Calculated properties

MgGa2SnN4 (I-42m) by DFT-HSE06 → computed E_gap 2.40 eV
Mn₆Ni₅CuAl₄ (0001) (R3m) by DFT-r2SCAN → surface energy 1.93 J m-2
TiBeGa (101̄4) (P6₃/mmc) by DFT-r2SCAN → surface energy 1.97 J m-2
Cs₃RbPtTe (102) (Pmn2₁) by r²SCAN+rVV10 → surface energy 0.33 J m-2
TaCoAs (Pnma) by DFT-r2SCAN → mean atomic volume 13.8 A^3/atom
MnFe₁₄Ga (Cmmm) by DFT-r2SCAN → formation energy per atom 0.00 eV atom⁻¹
SrCa2SnTe4 (P4/mmm) by the study of doping limits (r²SCAN+rVV10, against HSE06's band edges) → CBM energy minus n-type Fermi-level pinning energy 0.64 eV
NaLi4CuAs2 (R-3m) by DFT-r2SCAN → volumetric mass density 3.05 g/cc, cohesive energy of the solid 2.75 eV atom⁻¹